tetragonal EuPdGe3(100) slab [I4mm], 8.9 Å slab by PBEsol → work function 4.14 eV
orthorhombic La5IrGa2(010) slab [Pbam], 6.0 Å slab by HSE12s → work function 2.60 eV
rhombohedral IrPt3Sb8(0001) slab [R-3], 7.5 Å slab by MS-B86bl → work function 4.40 eV
Hf2Sb [I4/mmm], (001) surface, 9.4 Å film by HSEsol → work function 4.23 eV
IrPd2Sn4, slab model of the (10-11) surface, ≈11-Å-thick layer with the outermost Sn substituted by Pb, indices in the ordered crystal's lattice basis by PBEsol → work function 3.99 eV
orthorhombic Sc3Pt2Al(100) slab [Immm], 7.1 Å slab by vdW-DF3-opt1 → work function 3.66 eV
tetragonal Dy2CuGa(110) slab [P4/mmm], 4.9 Å slab by PBEsol (remark: not the ground state) → work function 3.01 eV
orthorhombic ordered Mg1.5Zn1.5Ga(110) slab [Cmcm], 7.7 Å slab by N12 → work function 3.45 eV
orthorhombic CaAu2Al(100) slab [Pnma], 3.7 Å slab by r²SCAN+SOC → work function 3.80 eV
MoVS4, I on the S site (I_S) (next to 2 Mo and 1 V) in a sheet, 1/24 substitution by r²SCAN (remark: doubtful) → work function 5.71 eV
orthorhombic LiLaGe2(001) slab [Pnma], 21.5 Å slab by r²SCAN+SOC → work function 3.40 eV
orthorhombic GaAl2PAs2(001) slab [Immm], 17.0 Å slab by PBEsol → work function 4.68 eV